Computed values

Au(001)/BP(110) was studied in r2SCAN+rVV10 with HSE06 band edges, where its n-type Schottky barrier equals 1.31 eV.
a film of cubic ScPtSb(100) on tetragonal BaTiO3(100) was studied in r2SCAN+rVV10, where its work of separation equals 1.44 J/m², its smallest cross-interface atomic separation equals 2.05 Å and its interfacial dipole equals 0.03 eV.
a film of tetragonal BaS3(001) on rhombohedral SrZrN2(10-14) was studied in r2SCAN+rVV10, where its work of separation equals 0.95 J/m², its smallest cross-interface atomic separation equals 1.76 Å and its interfacial dipole equals 1.79 eV.
ZnO(0001) with a NbC overlayer was studied in r2SCAN, where its interfacial energy equals -1.41 J/m².
bilayer Sn2Bi2Se5 was studied in r2SCAN+rVV10 (remark: this method failed a lab check: work of separation), where its work of separation equals 0.307 J/m².
Within r2SCAN+rVV10, a film of L12 CuAu3(111) on SiO2(101) (P41212) is found to have a smallest cross-interface atomic separation of 1.93 Å and an interfacial dipole of -2.44 eV.
Within r2SCAN, a-SiO2/largely crystalline HfO2 with a mixed GdO_x–BeO_x layer (75% Gd, 25% Be) (remark: a learned potential made the glass) is found to have a Vth shift of -0.339 V, a thickness increase of 2.254 Å and an E_form per cation w.r.t. crystalline oxide of -0.030 eV.
a film of hexagonal Ni3N(0001) on hexagonal TlInS2(0001) was studied in r2SCAN+rVV10, where its smallest cross-interface atomic separation equals 2.56 Å and its interfacial dipole equals 1.86 eV.
Fm-3m Pt(111) on P63mc MgTe(11-20) was studied in r2SCAN+rVV10, where its smallest cross-interface atomic separation equals 2.54 Å and its interfacial dipole equals 1.37 eV.
Within HSE06, Ga_Ge or Ga_Si at the Si0.5Ge0.5/Si(110) interface (at a coverage of 1.19 × 10¹⁴ atoms cm⁻²) (remark: the alloy is an ordered stand-in) is found to have an energy on the substitutional site in the interior of Si relative to the main interface site of 0.29 eV, an energy change on moving the impurity from the main interface site to the Si site in the second atomic layer of Si0.5Ge0.5 of 0.00 eV, an energy change on moving the impurity from the main interface site to the Ge site in the second atomic layer of Si0.5Ge0.5 of 0.04 eV and an energy for Si-site substitution in the Si0.5Ge0.5 interior with respect to the main interfacial site of -0.04 eV.
Within r2SCAN+rVV10, a film of L12 VRh3(100) on M'-GdTaO4(001) (remark: this method failed a lab check: work of separation) is found to have a work of separation of 2.58 J/m².
a film of monoclinic Pt5Se4(001) on chalcopyrite MgGeAs2(110) was studied in r2SCAN+rVV10 with HSE06 band edges (remark: this method failed a lab check: a barrier's change between two metals on one substrate), where its n-type Schottky barrier equals 0.91 eV and its p-type Schottky barrier equals 0.60 eV.
Within r2SCAN with hybrid band edges, the amorphous GeO1.71N0.19/GaN heterojunction (remark: a learned potential made the glass) is found to have a barrier height for holes going from GaN to GeO1.71N0.19 of 1.952 eV.
a film of cubic CeO2(110) on orthorhombic P(010) was studied in r2SCAN+rVV10, where its work of separation equals 0.48 J/m², its smallest cross-interface atomic separation equals 3.12 Å and its interfacial dipole equals -0.35 eV.
Within a dielectric-dependent hybrid with spin–orbit coupling, the junction between NaNbO3 and AgTaO3, (001) orientation, at the in-plane lattice constant of LaAl0.5Sc0.5O3 is found to have a barrier height for holes going from NaNbO3 to AgTaO3 of -0.647 eV, a theoretical band gap of NaNbO3 of 3.411 eV and a theoretical band gap of AgTaO3 of 3.316 eV.
Within r2SCAN+rVV10, a film of orthorhombic GeS(100) on trigonal Te(10-10) is found to have a work of separation of 0.32 J/m², a smallest cross-interface atomic separation of 3.43 Å and an interfacial dipole of 0.01 eV.
Within r2SCAN, RhTe2 on Ge(001) is found to have an interfacial energy of 0.78 J/m².
a film of trigonal PtSe2(0001) on 6H SiC(10-10) was studied in r2SCAN+rVV10 with HSE06 band edges (remark: this method failed a lab check: a barrier's change between two metals on one substrate), where its n-type Schottky barrier equals 1.34 eV and its p-type Schottky barrier equals 1.57 eV.
the junction between Zn0.4375Cd0.5625S0.0625Se0.9375 and CdS, (001) orientation, at the in-plane lattice constant of Hg0.5625Zn0.4375Se was studied in HSE06 with spin–orbit coupling, where its barrier height for electrons going from Zn0.4375Cd0.5625S0.0625Se0.9375 to CdS equals -0.154 eV, its barrier height for holes going from Zn0.4375Cd0.5625S0.0625Se0.9375 to CdS equals 0.518 eV, its theoretical band gap of Zn0.4375Cd0.5625S0.0625Se0.9375 equals 1.680 eV and its theoretical band gap of CdS equals 2.044 eV.
a film of rhombohedral Sb2TeSe2(0001) on hexagonal CdSe(10-10) was studied in r2SCAN+rVV10, where its work of separation equals 0.24 J/m², its smallest cross-interface atomic separation equals 3.13 Å and its interfacial dipole equals -0.48 eV.
Cmc21 MoP2(111) on Fm-3m HfO2(110) was studied in r2SCAN+rVV10 (remark: this method failed a lab check: work of separation), where its work of separation equals 1.30 J/m².
Within r2SCAN+rVV10, Rh(111)/CaTiO3(001) is found to have an interfacial distance of 1.89 Å.
Within r2SCAN with HSE06 band edges, TaRu on InGaAs2(001) (remark: this method failed its lab check) is found to have an n-type Schottky barrier of -0.02 eV and a p-type Schottky barrier of 0.54 eV.
Within r2SCAN+rVV10 with HSE06 band edges, a film of tetragonal HfSiS(001) on cubic Ge(100) (remark: this method failed a lab check: a barrier's change between two metals on one substrate) is found to have an n-type Schottky barrier of 0.62 eV and a p-type Schottky barrier of 0.05 eV.